HSE06 on r2SCAN geometries predicts that an O atom (bonded to 2 Ga and 2 Zn; to 2 Ga and 1 Zn without the defect; 2.84 Å from the defect) at interstitial H (charge -1; as a hydroxyl; nearest metals Zn at 2.5 Å, Ga at 2.6 Å, Ga at 2.6 Å, Zn at 2.7 Å and Zn at 2.9 Å) in amorphous Ga-Zn oxide (Ga:Zn = 1:1) (remark: such values missed their lab check; a learned potential made the glass; metals trap two of the electrons) has an oxygen-17 quadrupolar coupling C_Q of 2.24 MHz.

LAK on r2SCAN geometries predicts that an O atom (bonded to 4 Zn; 3.20 Å from the defect) at an O vacancy holding one H (charge +1; as H on metal; the missing O was bonded to 4 Zn; nearest metals Zn at 1.8 Å, Zn at 1.9 Å, Zn at 2.6 Å, Zn at 2.7 Å and Zn at 3.1 Å) in a-Ga-Zn-O (cation ratio Ga:Zn = 1:5) (remark: such values missed their lab check; a learned potential made the glass) has an oxygen-17 quadrupolar coupling C_Q of 2.46 MHz.

r2SCAN with semicore states gives an O atom (bonded to 3 In and 1 Ga at 2.00 to 2.32 Å) in amorphous In-Ga oxide (In:Ga = 1:2) (defect-free, quenched sample 7) (remark: such values missed their lab check; a learned potential made the glass; the sign means little, as η is near 1) an oxygen-17 quadrupolar coupling C_Q of -1.88 MHz.

r2SCAN meta-GGA gives an O atom (bonded to 3 Ga; 3.53 Å from the defect) at interstitial H (charge +1; as a hydroxyl; nearest metals Ga at 2.4 Å, Ga at 2.5 Å, Ga at 2.7 Å, Ga at 3.1 Å and Ga at 3.4 Å) in amorphous Ga-Zn oxide (Ga:Zn = 5:1) (remark: such values missed their lab check; a learned potential made the glass; includes a lasting rearrangement of the glass) an oxygen-17 quadrupolar coupling C_Q of 6.64 MHz and a quadrupolar asymmetry of 0.21.

r2SCAN meta-GGA gives an O atom (bonded to 3 In and 1 Zn; 3.09 Å from the defect) at an O vacancy holding two H (charge +2; as one H on metal and a hydroxyl; the missing O was bonded to 3 In; nearest metals In at 1.9 Å, In at 2.2 Å, In at 2.7 Å, In at 3.1 Å and In at 3.3 Å) in a-In-Zn-O (cation ratio In:Zn = 5:1) (remark: such values missed their lab check; a learned potential made the glass) an oxygen-17 quadrupolar coupling C_Q of -1.42 MHz and a quadrupolar asymmetry of 0.52.

LAK on r2SCAN geometries gives an O atom (bonded to 1 In and 3 Zn; 2.99 Å from the defect) at an O vacancy (charge 0; the missing O was bonded to 1 In and 3 Zn; nearest metals Zn at 1.3 Å, Zn at 1.5 Å, Zn at 2.1 Å, In at 2.6 Å and In at 3.4 Å) in amorphous In-Zn oxide (In:Zn = 1:5) (remark: such values missed their lab check; a learned potential made the glass; includes a lasting rearrangement of the glass) an oxygen-17 quadrupolar coupling C_Q of 2.04 MHz.

r2SCAN meta-GGA gives an O atom (bonded to 2 In, 1 Ga and 1 Zn; 3.84 Å from the defect) at an O vacancy holding one H (charge +1; as H on metal; the missing O was bonded to 2 In and 1 Zn; nearest metals In at 2.1 Å, Zn at 2.5 Å, Zn at 2.6 Å, In at 2.7 Å and Zn at 3.2 Å) in In-Ga-Zn oxide (amorphous, 2:1:2 metal atomic ratio) (remark: such values missed their lab check; a learned potential made the glass) an oxygen-17 quadrupolar coupling C_Q of -1.59 MHz and a quadrupolar asymmetry of 0.16.

r2SCAN meta-GGA predicts that an O atom (bonded to 2 In, 1 Ga and 1 Zn; 2.60 Å from the defect) at interstitial H (charge -1; as H on metal; nearest metals Ga at 1.6 Å, In at 2.0 Å, Zn at 3.0 Å, Ga at 3.1 Å and In at 3.5 Å) in amorphous In-Ga-Zn oxide (In:Ga:Zn = 2:3:1) (remark: such values missed their lab check; a learned potential made the glass; usually not the lowest form at this charge; includes a lasting rearrangement of the glass) has an oxygen-17 quadrupolar coupling C_Q of -2.95 MHz and a quadrupolar asymmetry of 0.78.

HSE06 on r2SCAN geometries predicts that an O atom (bonded to 3 Ga; 3.76 Å from the defect) (the lower in coupling of 2 such) at interstitial H (charge +1; as a hydroxyl; nearest metals Ga at 2.4 Å, Ga at 2.4 Å, Ga at 2.6 Å, Ga at 2.7 Å and Ga at 3.4 Å) in non-crystalline Ga₂O₃ (remark: such values missed their lab check; a learned potential made the glass) has an oxygen-17 quadrupolar coupling C_Q of 4.89 MHz.

r2SCAN meta-GGA predicts that an O atom (bonded to 2 In and 2 Zn; 3.67 Å from the defect) at interstitial H (charge -1; as a hydroxyl; nearest metals Zn at 2.6 Å, In at 2.8 Å, Ga at 2.8 Å, In at 2.8 Å and Zn at 2.9 Å) in In-Ga-Zn oxide (amorphous, 3:1:2 metal atomic ratio) (remark: such values missed their lab check; a learned potential made the glass; it may ionize in a larger cell; metals trap two of the electrons, and in HSE06 such forms are almost never as stable as charge +1) has an oxygen-17 quadrupolar coupling C_Q of -1.46 MHz and a quadrupolar asymmetry of 0.72.

HSE06 on r2SCAN geometries predicts that an O atom (bonded to 2 In, 1 Ga and 1 Zn; 3.45 Å from the defect) at an O vacancy (charge +2; the missing O was bonded to 2 In and 1 Ga; nearest metals In at 2.0 Å, Ga at 2.1 Å, Ga at 2.5 Å, In at 2.7 Å and Ga at 3.3 Å) in a-InGaZnO₄ model prepared by cooling at 3 K/ps (remark: such values missed their lab check; a learned potential made the glass) has an oxygen-17 quadrupolar coupling C_Q of -1.89 MHz.

HSE06 on r2SCAN geometries predicts that an O atom (bonded to 2 In and 1 Zn; 2.85 Å from the defect) at interstitial H (charge -1; as H on metal; nearest metals Zn at 1.7 Å, In at 1.9 Å, Zn at 2.8 Å, Zn at 3.0 Å and Zn at 3.4 Å) in a-In-Zn-O (cation ratio In:Zn = 2:1) (remark: such values missed their lab check; a learned potential made the glass; usually not the lowest form at this charge; includes a lasting rearrangement of the glass) has an oxygen-17 quadrupolar coupling C_Q of 5.19 MHz.